## second transition state in the aqueous cleavage of the In-O bond of In(OH)2(H2O)-OZn(OH)(H2O)2 (a cluster model of an oxide of In, Ga, Zn or Sn, such as IGZO or ITO) by oxalic acid, 3 further explicit waters, etchant at 1 mol/L, a path on which the metal first binds the new group; at this point: In-O forms
B3LYP-D4/C-PCM results
In(central)–O(leaving) bond length: 2.145 Å
imag. freq. (abs. value): 59 1/cm
length of the partially formed In-O bond: 3.126 Å
bond angle between the attacking and departing groups: 60 deg

## amorphous oxide of In and Ga in the atomic ratio 1:1, O atom (bonded to 1 In and 2 Ga; 3.72 Å from the defect) at interstitial H (charge -1; as a hydroxyl; nearest metals Ga at 2.5 Å, In at 2.6 Å, Ga at 2.8 Å, In at 3.2 Å and In at 3.3 Å)
r²SCAN results
remark: not checked against measurements; a learned potential made the glass; metals trap two of the electrons, and in HSE06 such forms are almost never as stable as charge +1; without the cell's charged background, about 0.2 eV higher per unit of positive charge; with the core hole its sign may differ
initial-state O 1s core-level binding energy shift relative to the O average in the defect-free film: 0.78 eV
change in the atom's initial-state O 1s binding energy on introducing the defect: 0.00 eV

## the reaction cod* + O* → cyclo[CH2CH2CHCHCH2CHCHCH]* + OH* on Rh(111), cod: 1,5-cyclooctadiene
harmonic transition-state theory on optB88-vdW//rev-vdW-DF2 results
remark: the same calculation in rev-vdW-DF2 missed its lab check on barriers
common logarithm of the rate constant of the forward reaction in s⁻¹ per site, at 200 °C and unit coverages: 2.6
common logarithm of the rate constant of the forward reaction in s⁻¹ per site, at 300 °C and unit coverages: 4.4
common logarithm of the rate constant of the forward reaction in s⁻¹ per site, at 400 °C and unit coverages: 5.8
base-10 logarithm of the per-site reverse rate constant in s⁻¹ at 300 °C and unit coverages: 1.4

## a free-standing (001) film of 6 cation layers cut from polar orthorhombic (Pca21) ZrO2, polar axis c, 1×2 cell, with 2 × (OH⁻ added on the positive face and H⁺ added on the negative face), doped with 1 Sr for Zr and 1 O vacancy per 53 Å² cell, dopants in the outermost cation layer at the polarization's negative face
one-shot HSE06 on r2SCAN+rVV10 orbitals and geometries results
remark: not checked against measurements
solution energy relative to rock-salt SrO and monoclinic ZrO2: -1.521 eV per Sr

## amorphous indium gallium zinc oxide with an atomic ratio of In:Ga:Zn = 10:1:1, In atom (with a share of the trapped electrons; neighbours O at 2.12, 2.15 and 2.16 Å; nearest metal In at 2.87 Å; 1.53 Å from the defect) at an O vacancy (charge 0; the missing O was bonded to 3 In; nearest metals In at 1.5 Å, In at 1.9 Å, In at 2.6 Å, In at 3.0 Å and In at 3.5 Å)
HSE06 on r2SCAN geometries results
remark: such values missed their lab check, which had only other elements; a learned potential made the glass
¹¹⁵In C_Q: -229 MHz
asymmetry parameter of the nuclear quadrupole interaction: 0.32

## Cu_6 on low-temperature (α) cristobalite SiO2(101), 4.9 F·nm⁻², lowest heaped or upright form
r2SCAN+rVV10 results
minimum Cu-Cu interatomic distance in the cluster: 2.26 Å
d_min(O_surf): 2.08 Å
Σq_Bader over the cluster atoms: 0.13 e
cluster-projected net spin moment, Hirshfeld scheme: 0.0 μ_B
adhesion energy of the cluster to the support, without cluster relaxation energy (positive = attractive): 0.92 eV

## amorphous MoO3 with 4.1 OH per nm² (a model of molybdenum's native oxide), reaction HfCp2Me2 → HfC12H16* (in which its Hf-C bond parts; HfCp2Me2 = bis(cyclopentadienyl)dimethylhafnium), 1.46 nm² cell, gas at 10 Pa
transition-state theory on rev-vdW-DF2//r2SCAN+rVV10 results
remark: this method missed its lab check on sticking probabilities; a spin crossing wasn't calculated; an upper limit; no saddle was found; one patch of a glass that a learned potential made
log10 of the site-normalized net reaction rate in s⁻¹ at 150 °C, with competing channels neglected: 4.1
log10 of the site-normalized net reaction rate in s⁻¹ at 250 °C, with competing channels neglected: 4.1
log10 of the site-normalized net reaction rate in s⁻¹ at 350 °C, with competing channels neglected: 4.1
log10 of the site-normalized net reaction rate in s⁻¹ at 450 °C, with competing channels neglected: 4.0

## beta-Si3N4, Al incorporated on the Si sublattice, in its lowest form at each charge
HSE results
remark: the supercell may bias an open shell's anisotropy; not checked against measurements
biaxial strain coefficient of the formation energy, (001) plane, tensile strain positive, charge state q = 0: -173 meV/%
dE_f/dε for uniaxial stress ∥ [100] (ε > 0 in tension, q = 0, min. over orientations): -66 meV/%
rate of change of the formation energy with uniaxial-stress tensile strain along [100], q = 0, highest value over orientations: -28 meV/%